| Compound | Symmetry | Case | Theory | Remark | E_ads(dissociated H2S, adjacent fragments, r2SCAN) [eV] |
|---|---|---|---|---|---|
| ZrPd4Au4 | I4/mmm | (110) surface | DFT (r2SCAN) | on (110), S next to Au and Pd, H to Au, Pd and Zr | -0.72 |
| CdIn2Pd2 | P-3m1 | (01-11) surface plane | DFT (r2SCAN) | on (01−11), S next to In and Pd, H to Pd | -0.91 |
| BiPd2Tb5 | I4/mcm | (001) surface plane | DFT (r2SCAN) | on the Bi side of (001), S next to Tb, H to Pd and Tb | -2.35 |
| InMgPd6 | I4mm | (114) surface plane | DFT (r2SCAN) | on the first side of (114), next to Mg and Pd | -1.44 |